tantalum nitride [P-62m], dissolved Pt, rich limits set by the pure elements or spontaneous vacancies, ignoring other compounds
functional: PBEsol on r²SCAN geometries
remark: the same calculation in r2SCAN missed its lab check; may not be converged with the cell's size; this route is in doubt
equilibrium E_a for Ta-vacancy-assisted diffusion from the ground-state site, Ta-rich: 6.63 eV
equilibrium activation energy for diffusion by the Ta vacancy mechanism, relative to its most stable site (N-rich limit): 3.94 eV

pentatungsten trisilicide [I4/mcm], added W atom, having taken the site of one Si, which it pushed off
functional: r²SCAN + dilute-defect thermodynamics
remark: not checked against measurements; may not be converged with the cell's size
E_f,eff (low T, stoichiometric composition): 5.58 eV

parallel bilayer of CdCl2 in AbC CaB stacking, sites lettered from the bottom, anions in capitals
functional: rev-vdW-DF2
remark: not checked against measurements
ΔE relative to AbC AbC stacking: 57.28 meV per unit cell
interlayer distance between facing atomic planes: 3.605 angstrom

NH2/NH-terminated β-Si3N4(0001) with 6.0 NH2 nm⁻² and 6.0 NH nm⁻², Si atom (in H8NSi3; bonded to 2 H and N, and to N of the surface) of the adsorbed product of the step N-H* + SiH3(NSi2H6) → N-SiH2(NSi2H6)* + H2, coverage 0.67 per nm²
functional: PBEsol ΔSCF on r²SCAN+rVV10 geometries
remark: its lab check passed, but had no case like this; the product may have lower forms
BE(Si 2p3/2) relative to E_vac of the surface prior to adsorption (single-line experimental calibration): 105.26 eV
binding energy offset of the silicon 2p3/2 photoemission peak from the substrate's own peak: 0.71 eV

aqueous-phase reaction in which ClO⁻ oxidizes the Ge-Ge bond of the germanium model cluster Ge(OH)3-GeH3, 3 further explicit waters, etchant at 1 mol/L, one-step oxidation
functional: ωB97M-V/SMD//B3LYP-D4
remark: this method missed its lab check
Gibbs free energy of association of the separated reactants into the reactant complex at 25 °C: 26.0 kJ mol⁻¹
Gibbs energy of the transition state relative to the separated reactants (2 Ge-O bonds form, Ge-Ge breaks and O-Cl breaks, 25 °C): 80.3 kJ/mol
Gibbs energy ΔG of the post-reactive complex relative to the reactants at infinite separation (25 °C): -333.4 kJ mol⁻¹

wurtzite aluminum nitride [P63mc], Ti(Al)-C(N), charge +1, spin 1/2, about C3v symmetry
functional: r²SCAN on HSE06 geometries
sum of Al atomic spin populations: 0.02 electrons
sum of C atomic spin populations: 0.59 electrons
sum of N atomic spin populations: 0.19 electrons
sum of Ti atomic spin populations: 0.20 electrons

a shorted capacitor of polar (Pca21) Hf0.5Zr0.5O2 (001) between LaO-ended LaNiO3(001) electrodes, 8 cation planes thick, ordered alloy, cubic perovskite LaNiO3 strained to fit the film, abrupt single-domain model, polarization counted from cubic fluorite
functional: r²SCAN+rVV10
remark: the same calculation in HSE06 missed its lab check; the electrode is strained by up to 6.2%; an electrode reconstructed
electron injection barrier at the electrode from which the polarization points away: 2.95 eV
Φ_n (P pointing toward the interface): 2.57 eV
hole SBH at the interface on the tail side of the polarization vector: 1.62 eV
E_F − E_V at the interface that the polarisation points towards: 2.00 eV

hafnium [P63/mmc], in tension along [2-1-10], other stresses relaxed
functional: r2SCAN meta-GGA
transverse strain along [0001] at 1% tensile strain: -0.3 %
transverse strain along [0001] at 2.5% tensile strain: -0.6 %
transverse strain along [0001] at 5% tensile strain: -1.3 %
transverse strain along [0001] at 6.2% tensile strain: -1.7 %
transverse strain along [0001] at 6.9% tensile strain: -1.9 %
transverse strain along [0001] at 7.5% tensile strain: -2.2 %

gaseous RuH(iPr-amd)(CO)2, name: dicarbonyl(N,N'-diisopropylacetamidinato)hydridoruthenium
functional: ωB97M-V without VV10//ωB97X-D3(BJ)
remark: not checked against measurements
static electronic polarizability (α_xx + α_yy + α_zz)/3: 26.9 Å³

4H-silicon carbide, F(C)-C(Si), on the hexagonal site of Si and the quasi-cubic site of C, net spin 0 μB at charge +1 and 1 μB at charge 0
functional: r2SCAN meta-GGA
remark: may be a broken-symmetry spin state; one vibration describes it poorly; other motions may carry the capture; the carrier moves to other atoms on the way, and a lower barrier may exist; such barriers missed their lab check, and real ones can be far lower
Marcus barrier height for hole trapping at the defect with charge 0: 0.34 eV

amorphous In-Ga-Zn-O (In:Ga:Zn = 3:2:1), O atom (bonded to 2 In and 1 Ga at 1.89 to 2.15 Å), defect-free, quenched sample 6
functional: r²SCAN with semicore states
remark: such values missed their lab check; a learned potential made the glass
¹⁷O quadrupole coupling C_Q (eQV_zz/h): 5.45 MHz

an extra Fe atom in amorphous Al2O3, charge -1, mean over cells' lowest sites
functional: r2SCAN meta-GGA
remark: a learned potential made the glass
Q_B(Fe): -0.45 e
total spin moment M_tot: 3 Bohr magnetons

A-lanthanum oxide, Cr(La), charge 0, spin 3/2, about Cs symmetry, nucleus: La with 7 O at 2.37 to 2.78 Å, 3.9 Å from the atom with the most spin, mean of 2 alike
functional: DD-PBE0 on HSE06 geometries
∫(ρ↑ − ρ↓) dV over the atom's Voronoi cell: 0.001 electrons

amorphous In-Ga-Zn oxide (In:Ga:Zn = 3:1:1), O atom (bonded to 2 In and 1 Ga; to 3 In and 1 Ga without the defect; 3.71 Å from the defect) at interstitial H (charge -1; as a hydroxyl; nearest metals Ga at 2.4 Å, Zn at 2.5 Å, In at 2.6 Å, In at 2.8 Å and In at 2.9 Å)
functional: LAK on r²SCAN geometries
remark: such values missed their lab check; a learned potential made the glass; it may ionize in a larger cell; metals trap two of the electrons, and in HSE06 such forms are almost never as stable as charge +1; includes a lasting rearrangement of the glass
¹⁷O quadrupole coupling C_Q (eQV_zz/h): 2.68 MHz

gallium zinc oxide (amorphous, 5 Ga per 1 Zn), O atom (bonded to 3 Ga; 3.37 Å from the defect) at an O vacancy (charge 0; the missing O was bonded to 3 Ga; nearest metals Ga at 1.4 Å, Ga at 1.6 Å, Ga at 2.6 Å, Ga at 3.3 Å and Ga at 3.3 Å)
functional: r2SCAN meta-GGA
remark: such values missed their lab check; a learned potential made the glass; includes a lasting rearrangement of the glass
¹⁷O quadrupole coupling C_Q (eQV_zz/h): 6.60 MHz
η_Q: 0.28

a 3-atom Co cluster on TiN(111), with a full layer of NH in the places of the next N, lowest form found, unreacted with the surface
functional: RPBE
remark: the same calculation in r2SCAN+rVV10 missed its lab check; rests on an intact structure that is metastable against reacting with the surface; an idealized termination
formation energy per atom relative to the bulk metal: 1.29 eV
E_b/n relative to isolated gas-phase atoms (positive = bound): 3.07 eV